Computed values

PBEsol run on Al2 C1 Ga1 (space group P63/mmc), (10-10) facet, 5.3 Å film finished: density of states within about 0.2 eV of the Fermi level = 0.368 states/eV per atom